Simulation summary

We ran DFT-r2SCAN on TaWAl10 in No. 149 (uniaxial strain ε = +2.4% along [11-20]) and found that its cell length c is 8.866 angstrom, its mass density is 5.598 g/cm^3, its average nearest-neighbor distance is 2.746 angstrom, its minimum first-shell distance around Al is 2.732 angstrom, its longest Al bond length in the first coordination shell is 2.913 angstrom and its mean transverse normal strain is -0.484 %.